Calculated properties

yttrium-doped InP (F-43m) with a dopant concentration of 3.1×10²⁰ atoms/cm³ (1.56% of the indium replaced), regular array of uncharged dopant atoms, r2SCAN+rVV10-optimized cell of the undoped host, spin-orbit effects omitted
functional: DFT-r2SCAN
remark: the same calculation in HSE06 missed its lab check
calculated Δ(EC − EV) on doping for the host-like band edges: 0.056 eV

trigonal YOF, argon interstitial defect (Ar_{i})
functional: DD-RSH-CAM
d_min(Ar–O), q = +1: 2.23 angstrom
d_min(Ar–F), q = 0: 2.45 angstrom
d_min(Ar–F), q = -2: 2.46 angstrom

Ru(0001) (clean surface), Zr atom (bonded to H, 3 N and C, and to 2 Ru of the surface) of intact adsorbed ZrCp(NMe2)3, coverage = 0.99/nm2
functional: PBEsol ΔSCF on r²SCAN+rVV10 geometries
remark: its lab check passed, but had no case like this; partly dissociated, with a bond stretched by over 18%; its calibration, in a metal, may not carry over; less sure for a transition metal in a compound
Zr 3d5/2 binding energy (referenced to the Fermi level, calibrated to one measured line): 179.73 eV

polar Pca2_1 Hf0.5Zr0.5O2(001) slab between the N faces of two VN(111) electrodes shorted together, single-domain ordered-alloy slab with 8 cation planes, rock-salt-structured VN strained to match it, abrupt contacts, P = 0 for cubic fluorite
functional: PBEsol with a finer k-mesh on r²SCAN+rVV10 geometries
remark: the same calculation in HSE06 missed its lab check; an electrode reconstructed; sensitive to spin
Φn (P pointing away from the interface): 1.53 eV
electron barrier Φe at the interface with positive bound polarization charge: 2.95 eV
p-type Schottky barrier with polarisation pointing towards the interface: 1.15 eV

the gas-phase protolysis In(CH3)3 + CH3CH(CH3)OH → In(CH3CH(CH3)O)(CH3)2 + CH4
functional: ωB97M-V//ωB97X-D3(BJ)
enthalpy of reaction at 298 K: -71.1 kJ mol⁻¹
Gibbs free energy of reaction at 100 °C and 1 bar: -54.7 kJ mol⁻¹
Gibbs free energy of reaction at 200 °C and 1 bar: -49.7 kJ mol⁻¹
Gibbs free energy of reaction at 300 °C and 1 bar: -44.6 kJ mol⁻¹
Gibbs free energy of reaction at 400 °C and 1 bar: -39.3 kJ mol⁻¹

α-Al2O3 (R-3c, no. 167), complex of nitrogen replacing oxygen and germanium replacing aluminum (N_{O}–Ge_{Al}), charge +1, spin 1/2, about C1 symmetry, nucleus: Al with 5 O at 1.82 to 2.01 Å and 1 N at 2.10 Å, 2.1 Å from the atom with the most spin
functional: DFT-HSE06
remark: the isotropic part lacks core polarization
²⁷Al principal hyperfine constant Aii (smallest in magnitude): -3.44 MHz
aluminum-27 A-tensor principal value ranked second by magnitude: -3.56 MHz
principal ²⁷Al hyperfine coupling of largest magnitude: 7.75 MHz

amorphous indium gallium zinc oxide with an atomic ratio of In:Ga:Zn = 1:4:1, O atom (bonded to 3 Ga at 1.84 to 1.98 Å), defect-free, melt-quenched sample 6
functional: HSE06 on r²SCAN geometries
remark: such values missed their lab check; a learned potential made the glass; the sign means little, as η is near 1
¹⁷O NMR quadrupolar coupling parameter C_Q: 3.94 MHz

β-Si3N4(0001) with 6.0 NH2 and 6.0 NH per nm², etch step (*N)2SiF2 + HCl(g) + H2O(g) → (*N)SiClF2 + *NH + H2O(g) (HCl breaking the Si-N back bond, with H2O as the proton's relay; once the site has reacted with 1 HF; the site also has a dative bond to *NH2), 1.50 nm² cell
functional: HSE06-D3(BJ)//r²SCAN+rVV10
remark: not checked against measurements
E(separated products) − E(separated reactants): 0.00 eV

elementary step *SiClI → *SiCl + *I on the Ni/Si-terminated (010) facet of NiSi in the cell setting with b < a < c
functional: RPBE//rev-vdW-DF2
remark: not checked against measurements
energy of reaction with all species adsorbed separately: -0.36 eV

4H-SiC, complex of magnesium replacing silicon and chlorine replacing carbon (Mg_{Si}–Cl_{C}), 4H polytype, charge 0, spin 1/2, on the hexagonal site of C and the quasi-cubic site of Si, about C1 symmetry, nucleus: Mg with 3 C at 2.02 to 2.03 Å and 1 Cl at 2.32 Å, part of the defect, 3.87 Å from the atom with the most spin
functional: r²SCAN on HSE06 geometries
remark: the isotropic part lacks core polarization
²⁵Mg isotropic hyperfine coupling constant: 0.03 MHz
²⁵Mg axial hyperfine parameter b (A∥ = a + 2b): -0.06 MHz

wurtzite GaN (P6_3mc, no. 186), complex of a nitrogen vacancy and phosphorus replacing nitrogen (V_{N}–P_{N}), net magnetization 1 μB (q = 0), 0 μB (q = -1)
functional: DD-r²SCAN
remark: such barriers missed their lab check, and real ones can be far lower
electron capture barrier Eb (classical, CCD, initial charge state q = 0): 0.01 eV
Eb (Marcus), electron capture, q = 0: 0.01 eV
non-radiative hole-capture barrier by Marcus theory, starting from charge state -1: 1.96 eV

zinc-blende GaSb (F-43m), vacancy of Ga, in its lowest form at each charge
functional: DFT-r2SCAN
remark: the spin is unsure; not checked against measurements
lowest principal value of the force dipole tensor at defect charge q = -1, Fermi level at the top of the valence band (positive when it dilates the crystal): -9.8 eV
elastic dipole P_mid (intermediate eigenvalue, positive for outward expansion of the crystal), charge -1, EF = VBM: -9.8 eV
elastic dipole tensor, max. principal value (q = -1, EF at VBM, > 0 for expansion): -3.2 eV

Ta(110) with its terrace covered by 0.8 F per nm², etch step *TaF2 + *F → TaF3(g) (the Ta is an adatom, and takes F from the terrace), cell area 1.23 nm²
functional: r²SCAN+rVV10
remark: not checked against measurements
forward activation energy: 1.02 eV
reverse reaction barrier with an intermediate as the initial state: 0.41 eV

bare W(110), C atom (bonded to H and 2 C, and to 2 W of the surface) of intact adsorbed RuCp2, coverage 0.88 per nm²
functional: RPBE ΔSCF on r²SCAN+rVV10 geometries
remark: its lab check passed, but had no case like this; partly dissociated, with a bond stretched by over 18%
C 1s binding energy (referenced to the Fermi level, calibrated to one measured line): 284.46 eV

amorphous indium gallium zinc oxide with an atomic ratio of In:Ga:Zn = 2:3:1, Ga atom (bonded to 4 O at 1.81 to 1.92 Å) (the lower in coupling of 2 such), defect-free, melt-quenched sample 8
functional: HSE06 on r²SCAN geometries
remark: such values missed their lab check; a learned potential made the glass
NQCC C_Q for Ga-71: 22.9 MHz

SF6 on unpassivated hexagonal La2O3(0001), adsorbed without dissociation, 0.83/nm²
functional: ωB97M-V//r²SCAN+rVV10
remark: not checked against measurements; at best metastable, as a reacted form is lower in r2SCAN+rVV10
E_slab+ads − E_slab − E_ads,free: -0.30 eV